Simulation summary

formula & space group & method & remark & result & experiment \\
\hline
Pm-3m SrTiO$_{3}$(100) with a R-3m NaErS$_{2}$(10-14) overlayer & - & r²SCAN+rVV10 & - & W$_{sep}$ 1.77 J m-2; shortest nearest-neighbor distance across the interface 2.38 Å; interface dipole potential 0.402 eV & - \\
InAs$_{1-x}$P$_{x}$ (x = 0.625)–In$_{x}$Al$_{1-x}$As (x = 0.625) heterointerface, coherently strained to (001)-oriented In$_{0.625}$Al$_{0.375}$As & - & HSE06+SOC & - & CBO (In$_{0.625}$Al$_{0.375}$As − InAs$_{0.375}$P$_{0.625}$) 0.218 eV; VBO (InAs$_{0.375}$P$_{0.625}$ − In$_{0.625}$Al$_{0.375}$As) -0.0317 eV; computed energy gap of InAs$_{0.375}$P$_{0.625}$ 0.947 eV; computed energy gap of In$_{0.625}$Al$_{0.375}$As 1.13 eV & - \\
Fm-3m LaS(100) on Fm-3m LaSe(100) & - & r²SCAN+rVV10 & - & W$_{sep}$ 1.64 J m-2; shortest nearest-neighbor distance across the interface 2.91 Å; interfacial contact potential -0.334 eV & - \\
F-43m ZnSe(110) with a R-3m KErS$_{2}$(10-14) overlayer & - & r²SCAN+rVV10 & - & W$_{sep}$ 0.552 J m-2; shortest nearest-neighbor distance across the interface 2.39 Å; interface dipole potential -1.18 eV & - \\
Fm-3m Co$_{2}$MnSi(211)/Pnma Ca$_{2}$Si(001) & - & r²SCAN+rVV10 with HSE06 band edges & this method failed a lab check: a barrier's change between two metals on one substrate & n-type Schottky barrier height 0.599 eV; p-type Schottky barrier height 0.0779 eV & - \\
Fm-3m Rh(110)/Pnma YF$_{3}$(111) & - & r²SCAN+rVV10 with HSE06 band edges & this method failed a lab check: a barrier's change between two metals on one substrate & n-type Schottky barrier height 4.06 eV; p-type Schottky barrier height 6.25 eV & - \\
I4$_{1}$/amd BaCu$_{2}$O$_{2}$(100) with a Pmc2$_{1}$ InGaN$_{2}$(010) [wurtzite (10-10)] overlayer & - & r²SCAN+rVV10 & - & W$_{sep}$ 1.51 J m-2; shortest nearest-neighbor distance across the interface 1.88 Å; interface dipole potential 1.09 eV & - \\
C2/m Ni$_{3}$Sn$_{4}$(001)/Pm-3m Mg$_{3}$NF$_{3}$(100) & - & r²SCAN+rVV10 with HSE06 band edges & this method failed a lab check: a barrier's change between two metals on one substrate & n-type Schottky barrier height 2.53 eV; p-type Schottky barrier height 2.95 eV & - \\
hexagonal BN(0001) on top of cubic Cs2PtCl6(111) & - & r²SCAN+rVV10 & - & W$_{sep}$ 0.309 J m-2; shortest nearest-neighbor distance across the interface 3.36 Å; interface dipole potential -0.00138 eV & - \\
N6 Sc8 Zr1 & R-3, No. 148 & DFT-r2SCAN & - & shear modulus 78 GPa; modulus of elasticity in tension 197 GPa & - \\
Os$_{3}$Ti/amorphous ZrO$_{2}$ gate stack & - & DFT-r2SCAN & a learned potential made the glass & vacuum WF of the gate electrode with the dielectric removed 4.04 eV; work per unit area to separate the interface without relaxation 3.28 J m-2 & - \\
Fm-3m ZrN(100) on I4/mmm Ba2SnO4(001) & - & r²SCAN+rVV10 with HSE06 band edges & this method failed a lab check: a barrier's change between two metals on one substrate & n-type Schottky barrier height 0.573 eV; p-type Schottky barrier height 3.85 eV & - \\
Imma MgB$_{7}$(011) deposited on I4/mmm Ba$_{2}$HfS$_{4}$(110) & - & r²SCAN+rVV10 with HSE06 band edges & - & VBO (MgB$_{7}$ − Ba$_{2}$HfS$_{4}$) 0.861 eV; CBO (MgB$_{7}$ − Ba$_{2}$HfS$_{4}$) 1.39 eV & - \\
P2/c ZnWO$_{4}$(110) deposited on I4/mmm SrO$_{2}$(001) & - & r²SCAN+rVV10 with HSE06 band edges & - & VBO (ZnWO$_{4}$ − SrO$_{2}$) -1.73 eV; CBO (ZnWO$_{4}$ − SrO$_{2}$) -2.09 eV & - \\
Fm-3m Al(111)/R-3 La$_{4}$Ti$_{3}$O$_{12}$(0001) & - & r²SCAN+rVV10 with HSE06 band edges & this method failed a lab check: a barrier's change between two metals on one substrate & n-type Schottky barrier height 0.347 eV; p-type Schottky barrier height 4.15 eV & - \\
Pnnm RuP$_{2}$(001) deposited on I-42d CuGaS$_{2}$(101) & - & r²SCAN+rVV10 with HSE06 band edges & - & VBO (RuP$_{2}$ − CuGaS$_{2}$) 0.514 eV; CBO (RuP$_{2}$ − CuGaS$_{2}$) -0.624 eV & - \\
In5 P3 S3 & Pmm2, No. 25 & DFT-HSE06 & - & computed energy band gap 1.73 eV & - \\
Pna2$_{1}$ BeSiN$_{2}$(010) deposited on P4$_{2}$/mnm SnO$_{2}$(100), coincidence cell 2 & - & r²SCAN+rVV10 with HSE06 band edges & - & VBO (BeSiN$_{2}$ − SnO$_{2}$) 1.11 eV; CBO (BeSiN$_{2}$ − SnO$_{2}$) 4.76 eV & - \\
InZr3N2 & P63/mmc & DFT-r2SCAN & - & minimal coincident interface area with diamond(001) within 2% mismatch 101 Å² & - \\
AlN–GaN heterointerface, coherently strained to (0001)-oriented Al$_{0.6875}$Ga$_{0.3125}$N & - & HSE06+SOC & - & CBO (GaN − AlN) -1.39 eV; computed energy gap of AlN 5.46 eV; computed energy gap of GaN 3.30 eV & the interface of GaN with AlN: conduction band offset = 2.1 eV (AlN's edge is the higher) \\
R-3m KTbS$_{2}$(10-14) with a F-43m ZnS(110) overlayer, coincidence cell 2 & - & r²SCAN+rVV10 & - & W$_{sep}$ 0.421 J m-2; shortest nearest-neighbor distance across the interface 2.35 Å; interface dipole potential 0.965 eV & - \\
Nb4 O5 & P4$_{2}$/nmc, No. 137 & DFT-r2SCAN & - & net magnetization 0.00 μB per atom & - \\
Hf3AlC & Cmcm & DFT-r2SCAN & - & computed energy band gap 0.00 eV & - \\
I41/amd CaCrO4(110) on Pnma LaYO3(110) & - & r²SCAN+rVV10 & - & W$_{sep}$ 1.21 J m-2; shortest nearest-neighbor distance across the interface 2.25 Å; interface dipole potential 1.75 eV & - \\